DFT results

harmonic transition-state theory on RPBE//rev-vdW-DF2 gives formation of adsorbed acetylacetone (Hacac) from Ir(acac)* and H* on iridium (100), leaving Ir* (Hacac: acetylacetone (enol), acac: acetylacetonate) (remark: the saddle is only one stage's, and another may be higher; DFT didn't follow the whole path) a log10 of the site-normalized forward rate constant in s⁻¹ at unit coverages, 200 °C of 0.6, a log10 of the site-normalized forward rate constant in s⁻¹ at unit coverages, 300 °C of 3.0, a log10 of the site-normalized forward rate constant in s⁻¹ at unit coverages, 400 °C of 4.6 and a log10 of the reverse reaction rate per site in s⁻¹ at unit coverages and 300 °C of 5.9.
r2SCAN predicts that scandium at the Σ17 (530)[001] symmetric tilt boundary of bcc Mo (0.87 nm² per solute atom) (remark: this method missed its lab check) has a segregation energy at the most stable site, relative to a substitutional site in bulk Mo (negative = favorable segregation) of -0.48 eV.